Cu1 Pt1 Rh2 (I4/mmm, no. 139) was studied in r²SCAN+SOC, where its ⟨v_F⟩ equals 2.630 10⁵ m/s.
Ag1 Ca2 In1 (P4/mmm, no. 123) was studied in DFT-r2SCAN (remark: doubtful), where its ⟨v_F⟩ equals 5.924 10⁵ m/s.
Au1 Ca2 In1 (P4/mmm, no. 123) was studied in LDA (VWN) (remark: doubtful), where its ⟨v_F⟩ equals 5.048 10⁵ m/s.
Within DFT-r2SCAN, NbAgGa2 (P4/mmm) (remark: doubtful) is found to have a ⟨v_F⟩ of 6.344 10⁵ m/s.